DFT results

C2H2F5N3S in P21/c was studied in r²SCAN+rVV10, where its mean Bader charge on carbon atoms equals 0.45 e, its mean Bader charge on hydrogen atoms equals 0.36 e, its mean Bader charge on nitrogen atoms equals -0.51 e, its mean Bader charge on sulfur atoms equals 3.37 e and its mean Bader charge on fluorine atoms equals -0.69 e.
Within r²SCAN+rVV10, NaBiCuBr5 in C2/c is found to have a mean Bader charge on sodium atoms of 0.89 e, a mean Bader charge on bismuth atoms of 1.49 e, a mean Bader charge on copper atoms of 0.57 e and a mean Bader charge on bromine atoms of -0.59 e.
Mg3PdCu in #63 was studied in r2SCAN, where its mean Bader charge on magnesium atoms equals 1.40 e, its mean Bader charge on palladium atoms equals -2.64 e and its mean Bader charge on copper atoms equals -1.57 e.
Within r2SCAN, NbNi3Pd2 in #65 is found to have a mean Bader charge on niobium atoms of 1.39 e, a mean Bader charge on nickel atoms of -0.14 e and a mean Bader charge on palladium atoms of -0.49 e.
Sc2Pd2Ag in #15 was studied in r2SCAN, where its mean Bader charge on scandium atoms equals 1.59 e, its mean Bader charge on palladium atoms equals -1.19 e and its mean Bader charge on silver atoms equals -0.80 e.
Within r²SCAN+rVV10, Ba5RhBr5 in #12 is found to have a mean Bader charge on barium atoms of 1.29 e, a mean Bader charge on rhodium atoms of -2.24 e and a mean Bader charge on bromine atoms of -0.84 e.
Within r2SCAN, Nb3VMo8 in Immm is found to have a mean Bader charge on niobium atoms of 0.59 e, a mean Bader charge on vanadium atoms of 0.71 e and a mean Bader charge on molybdenum atoms of -0.31 e.
Within r2SCAN, CaCoIrAs2 in I-4m2 is found to have a mean Bader charge on calcium atoms of 1.43 e, a mean Bader charge on cobalt atoms of 0.20 e, a mean Bader charge on iridium atoms of -0.80 e and a mean Bader charge on arsenic atoms of -0.42 e.